DFT results

compound; case; theory; remark; average initial-state O 1s core-level binding energy shift relative to the same atoms in the defect-free structure [eV]
amorphous phase of In-Ga-Zn-O with 2:3:1 cation stoichiometry; "13 non-hydroxyl O atoms (those within 4 Å of the defect) at interstitial H (charge -1; as a hydroxyl; nearest metals Ga at 2.5 Å, Ga at 2.7 Å, In at 2.8 Å, In at 3.0 Å and Ga at 3.2 Å)"; DFT (r2SCAN); "not checked against measurements; a learned potential made the glass; it may ionize in a larger cell; metals trap two of the electrons, and in HSE06 such forms are almost never as stable as charge +1; without the cell's charged background, about 0.2 eV higher per unit of positive charge"; -0.13
amorphous phase of InGaZnO4 (270 K/ps quench); "14 non-hydroxyl O atoms (those within 4 Å of the defect) at interstitial H (charge -1; as a hydroxyl; nearest metals Ga at 2.5 Å, Ga at 2.6 Å, Zn at 2.6 Å, In at 2.7 Å and Ga at 2.8 Å)"; DFT (r2SCAN); "not checked against measurements; a learned potential made the glass; it may ionize in a larger cell; metals trap two of the electrons, and in HSE06 such forms are almost never as stable as charge +1; includes a lasting rearrangement of the glass; without the cell's charged background, about 0.2 eV higher per unit of positive charge"; 0.05